DFT results

* α-cristobalite SiO2(101) with a single-silanol density of 4.9 nm⁻², loss peak (mostly the O-H stretch of OH bonded to Hf; the lower in wavenumber of 2 such) in the infrared difference spectrum (after less before, reacting groups only, field normal to the surface, 20 cm-1 line width) of the step Hf-O-H* + HfCl4 → Hf-O-HfCl3* + HCl (earlier: HfCl4 binds at O-H and loses Cl as HCl, then H2O replaces the grafted group's Cl with OH, releasing HCl (three times)), 1.6 nm² supercell: r²SCAN+rVV10 (remark: such values missed their lab check in r2SCAN+rVV10; the product may have lower forms) harmonic wavenumber 3806 1/cm
* clean (2 × 1) Si(001) surface, band of the As-H stretch of AsH2 bonded to Si (the higher in wavenumber of 2 such; one mode per cell) at the reacting site after the step AsH3(g) → AsH2* + H* (at neighbouring atoms of two dimers in one row (bare Si and bare Ge)), 2.4 nm² supercell: GGA-PBEsol (remark: the product may have lower forms) harmonic wavenumber 2064 1/cm